Calculated properties

| Crystal | System | Method | Remark | Result |
|---|---|---|---|---|
| wurtzite ZnO with Sc on 12.5% of the cation sites and compensating vacancies on 6.25% of the cation sites | stress-free, one quasi-random Zn39Sc6O48 cell | HSE06 | not checked against measurements | square of the thickness-mode electromechanical coupling factor kt 12.9 % |
| transition state of the gas-phase protolysis Sc(acac)3 + HI → Sc(acac)2I + Hacac | singlet path, step 1 of 2; Hacac: acetylacetone (enol), acac: acetylacetonate | ωB97X-D3(BJ) | - | absolute frequency of the imaginary mode 596 cm-1; Hirshfeld group charge Q of the atoms originating from the first reactant 0.22 e |
| Zn transport along the coincidence interface of Ru(0001) with TiN(111), Ti-terminated | 16:13 coincidence cell, rotation angle 13.9°, TiN strained by 0.3% and 0.3% | PBEsol | the same calculation in r2SCAN missed its lab check; an idealized interface | vacancy-mediated migration barrier of substitutional Zn on Ru sites along [2-1-10], as an Zn–vacancy pair 2.20 eV; vacancy-mediated migration barrier of substitutional Zn on Ru sites along [01-10], as an Zn–vacancy pair 2.20 eV |
| bare tantalum (110) substrate | band of the bend of CH bonded to two C and two Ta (mixed with the C-C stretch of CH bonded to two C and Ta; the highest in wavenumber of 9 such; one mode per cell) at the reacting site after the step RuCp2 → Ru(C5H5)* + C5H5*, supercell cross-section 1.2 nm² | r2SCAN+rVV10 | such values missed their lab check in r2SCAN+rVV10; the product may have lower forms | harm. freq. 1319 cm-1; harmonic frequency with H replaced by D 1173 cm-1 |